Calculated properties

aminated monoclinic HfO2(001) (bridging NH2: 3.8 nm⁻², bridging OH: 3.8 nm⁻²), surface Hf atom (bonded to 5 O and N, and to O of the adsorbate; 1.3 Å below the adsorbate-free surface's top heavy atom) beside intact adsorbed H2O2, adsorbed at an areal density of 0.95/nm² by r2SCAN+rVV10 (remark: the surface is metastable, as it has a lower form) → shortest Hf–O bond 2.02 Å, distance from Hf to its farthest bonded O neighbor 2.22 Å, length of the Hf–N bond 2.21 Å, Hf–O(ads) bond length 2.42 Å